Calculated properties

Sr2FeCrO5 in Ima2
functional: r2SCAN+U
formation energy from the elements: -2.6 eV per atom

ZrBr in R-3m
functional: rev-vdW-DF2
net magnetization: 0.0 Bohr magnetons per atom

Cs2PdTeO5 in Pm
functional: DFT-PBE
cell volume per atom: 25 A^3/atom

TlAsS2 in P1, spin polarization neglected
functional: r2SCAN+rVV10
G-modulus: 9 GPa
elastic modulus: 24 GPa